TiSn3S8 (space group Cmmm), external pressure of 1.5 GPa by PBEsol => volume 20.8 Å³ per atom